diamond cubic elemental silicon (#227), Pd_Si–H_i complex, global-minimum configuration found for each charge state | HSE06 (remark: it may have changed its form) | formation energy relative to the unstrained crystal at -2% biaxial strain in the (001) plane, most stable orientation, defect charge +1, Fermi energy at the valence band edge -66 meV